First-principles data

crystal & space group & functional & result \\
\hline
Co2Rh9Pt & P4/mmm & r²SCAN & nearest-neighbour Co–Rh distance 2.63 angstrom; shortest Rh–Rh distance 2.64 angstrom; nearest-neighbour Rh–Pt distance 2.68 angstrom \\
Ti2Nb2VB6 & Cmmm & r²SCAN & shear modulus 214 GPa; tensile modulus 502 GPa; Poisson ratio (ν) 0.17; density ρ 5.95 g/cm³; bulk modulus 255 GPa; universal anisotropic index 0.08 \\